formula, symmetry, system, theory, remark, result, observed
V3Ge, Pm-3m, -, GGA-PBE, doubtful, mean Fermi velocity 2.059 10⁵ m/s, -
hcp gadolinium, P63/mmc, -, PBEsol+SOC, -, mean Fermi velocity 1.475 10⁵ m/s; largest spin moment on one atom 6.981 μB, "ordered moment = 6.44 μB (single crystal, for Gd, local 4f moment by spin density integration, below saturation at unstated measurement temperature, excludes conduction electron polarization, polarized neutron diffraction)"
L12 trinickel silicide, -, -, DFT-LDA, -, mean Fermi velocity 1.638 10⁵ m/s, -
LaIn3, Pm-3m, -, vdW-DF-cx, doubtful, mean Fermi velocity 5.873 10⁵ m/s, -
Au3In, P-3m1, -, DFT-LDA, doubtful, mean Fermi velocity 8.480 10⁵ m/s, -
CuSnO2, P4mm, -, rev-vdW-DF2, -, mean Fermi velocity 3.659 10⁵ m/s, -
YPb3, Pm-3m, -, GGA-PBEsol, doubtful, mean Fermi velocity 6.481 10⁵ m/s, -
NiCu, Pm-3m, -, WC, -, mean Fermi velocity 2.169 10⁵ m/s; largest spin moment on one atom 0.197 μB; energy relative to the P-6m2 structure 54.57 meV/atom, -
AsTe, P63/mmc, started as wurtzite, r2SCAN meta-GGA, -, mean Fermi velocity 5.840 10⁵ m/s; energy relative to the rocksalt structure 199.1 meV/atom, -
GdYTe2, P-6m2, "+2.4% biaxial strain in the (11-20) plane, other dimensions held", GGA-PBEsol, -, "mean Fermi velocity 1.435 10⁵ m/s; largest spin moment on one atom 6.979 μB; energy relative to the unstrained cell 15.46 meV/atom; mean in-plane stress, positive in tension 3.385 GPa", -
AuAg2In, P-6m2, -, r2SCAN meta-GGA, doubtful, mean Fermi velocity 11.22 10⁵ m/s, -
CsCl-type AlIr, -, -, DFT-LDA, -, mean Fermi velocity 4.739 10⁵ m/s, -